DFT results

- V_In near the HfO2/In-terminated InAs(001) interface, 0.2 Å into the InAs from interface 2, the lower cation-terminated (001) face of InAs against HfO2, at a site bonded to 2 As + 3 O, Fermi level at the VBM of InAs, against tetragonal In: r2SCAN (remark: one site in one model; includes a wider rearrangement of the stack; the defect moves or rebonds away from this site; not checked against measurements) formation energy (charge -1) 2.35 eV, formation energy (charge -2) 2.81 eV
- Fe (space group #229), tantalum replacing iron at the pure screw (1/2)⟨111⟩ dislocation, b = 1/2⟨111⟩, line direction ⟨111⟩, defect spacing of 7.4 Å along the line: RPBE (remark: functionals differ widely in iron) Hirshfeld moment of Ta (at the core) 0.60 μB
- OH-terminated α-cristobalite SiO2(101) with 4.9 single Si-OH groups per nm², band of the O-H stretch of weakly hydrogen-bonded OH bonded to Si (the higher in wavenumber of 2 such; one mode per cell) at the reacting site before the step O-HfI3* + H → O-HfI2* + HI (earlier: HfI4 binds at O-H and loses I as HI), A_cell = 1.6 nm²: r2SCAN+rVV10 (remark: such values missed their lab check in r2SCAN+rVV10) harmonic wavenumber 3713 cm-1, harmonic wavenumber with D in place of H 2704 cm-1
- wurtzite GaN, F_N-Li_Ga pair, charge 0, Cs symmetry, local vibrational mode: the highest of 6, mostly of atoms other than the defect's Li and F: r2SCAN (remark: may lie within the host's longitudinal optical band) share of the mode's kinetic energy (on an N 1.96 Å from the defect's Li, the higher in share of 2 such) 0.30, share of the mode's kinetic energy (on an N 1.96 Å from the defect's Li, the lower in share of 2 such) 0.28, share of the mode's kinetic energy (on an N 1.97 Å from the defect's Li) 0.03
- amorphous SiO2 on amorphous InGaZnO4, O atom (bonded to 2 Si at 1.63 to 1.66 Å with an angle of 131°; 1.5 Å from the defect's centre; 5.4 Å into the amorphous SiO2 from the interface) at interstitial H (charge +1; 4.1 Å into the amorphous SiO2 from the interface) in a stack: r2SCAN ΔSCF on HSE06 geometries (remark: atoms' shifts narrowly missed their lab check; one small model of the interface; includes this model's interface dipole) core-level O 1s binding-energy shift (relative to the mean line inside the amorphous InGaZnO4 without the defect) 3.11 eV
- outward diffusion of B at the Nb(110) surface, 1.6 B atoms/nm², from its most stable site 2.15 to 4.3 Å deep to that up to 2.15 Å deep: rev-vdW-DF2 (remark: not checked against measurements) overall barrier (without zero-point energy) 1.16 eV, zero-point correction to the barrier -0.03 eV, rate prefactor (300 °C) 8.4e+12 s⁻¹
- an N dangling bond (backed by two Si and one Al) near the interface of Si3N4 on the polar faces of Al0.25Ga0.75N, 1.2 Å into the amorphous Si3N4 from interface 1, the metal face, (0001), of Al0.25Ga0.75N against Si3N4, total charge 0, reaction: N-H → bare N + H on a nearby anion: HISS (remark: one path at one site in one model; not checked against measurements) forward barrier 1.03 eV, reverse barrier 1.02 eV, reaction energy (final less initial state) 0.01 eV
- gas-phase dissociative electron attachment e⁻ + PMe2(SiMe3) → PMe(SiMe3) + CH3⁻: PBE0-D3(BJ)//ωB97X-D3(BJ) (remark: not checked against measurements) thermochemical threshold energy at 0 K 3.04 eV
- Ga2O3 (amorphous), O atom (neighbours Ga at 1.84 Å (which has 4 O), Ga at 1.86 Å (4 O), Ga at 1.89 Å (4 O); 3.93 Å from the defect) at an O vacancy holding one H (charge 0; as H on metal; the missing O was bonded to 3 Ga; nearest metals Ga at 1.5 Å, Ga at 2.0 Å, Ga at 3.0 Å, Ga at 3.2 Å and Ga at 3.3 Å): HSE06 on r2SCAN geometries (remark: a learned potential made the glass; this form is never the stable one in HSE06) net s spin on the atom (in its PAW sphere) 0.009 electrons, net p spin on the atom (in its PAW sphere) 0.068 electrons
- the reaction CH3OH* → CH2OH* + H* on Mo(110) precovered with 2.9 (CH3)3CN per nm², 1.75 nm² cell: RPBE//rev-vdW-DF2 (remark: not checked against measurements) reaction energy (each species adsorbed separately) -0.38 eV
- amorphous phase of MgSiO3, reaction Mg-O + NH3 → Mg-NH2 + H-O of one molecule with one Mg-O bond, for one 1.97 Å bond chosen for a low-energy transition state, attacked Mg bonded to 4 O, leaving O bonded to 1 Si and 2 Mg at 91° and 141° to that bond: r2SCAN+rVV10 (remark: this method missed its lab check on reaction energies; a learned potential made the glass; other bonds change too; the search is unsure in glasses with a metal; the attacked bond doesn't fully break) free energy of reaction (each gas at 1 bar, 25 °C) 0.31 eV, free energy of reaction (each gas at 1 bar, 400 °C) 0.93 eV, free energy of reaction (each gas at 1 bar, 900 °C) 1.70 eV
- a-In-Ga-O (cation ratio In:Ga = 3:1), O atom (neighbours In at 2.12 Å (which has 5 O), In at 2.12 Å (6 O), In at 2.18 Å (5 O); 2.54 Å from the defect) at an O vacancy holding one H (charge +1; as H on metal; the missing O was bonded to 3 In and 1 Ga; nearest metals Ga at 2.0 Å, In at 2.1 Å, In at 2.2 Å, In at 2.4 Å and In at 3.6 Å): r2SCAN ΔSCF (remark: not checked against measurements; a learned potential made the glass; without the cell's charged background, about 0.2 eV higher per unit of positive charge) core-level O 1s binding-energy shift (relative to its element's mean in the defect-free film) -0.20 eV
- hydroxylated m-HfO2(-111) with terminal and bridging OH coverages of 2.3 and 2.3 nm⁻², N atom (in C12H29N3Ta; bonded to 2 C and Ta) of the adsorbed product of the step O-H* + Ta(NtBu)(NEt2)3 → O-Ta(NtBu)(NEt2)2* + HNEt2, 0.76 nm⁻² coverage: PBEsol ΔSCF on r2SCAN+rVV10 geometries (remark: not checked against measurements; the product may have lower forms) core-level N 1s binding-energy shift (relative to N bonded to 2 C and Ta in gaseous Ta(NtBu)(NEt2)3) 0.18 eV
- 4H-SiC, C-site Mn, 4H, C(k) site, charge state +1, 2 unpaired electrons, off-center Mn resembling an interstitial-vacancy pair, free-carrier scattering neglected, defect concentration 1×10²⁰ cm⁻³, directionally averaged: r2SCAN + T-matrix and Boltzmann transport (remark: this method missed its lab check on dopants that give free carriers; the defect's scattering is probably a little low; leaves out scattering by the defect's spin or reorientation) lattice thermal conductivity at 200 K 279 W/(m K), lattice thermal conductivity at 400 K 119 W/(m K), lattice thermal conductivity at 600 K 81.7 W/(m K)
- reaction CHCCHC* → 2 CHC* on Ni/Si-terminated NiSi(010) (axes b < a < c): RPBE//rev-vdW-DF2 (remark: the surface itself rearranges) activation barrier from the adsorbed reactant 1.32 eV
- zircon-type HfSiO4, B_Si-P_Si pair, charge 0, Cs symmetry, local vibrational mode: the 2nd highest of 6, mostly of atoms other than the defect's P and B, in a phonon gap: PBEsol at r2SCAN's lattice (remark: its lab check passed, but had no case like this) harmonic wavenumber 840 cm-1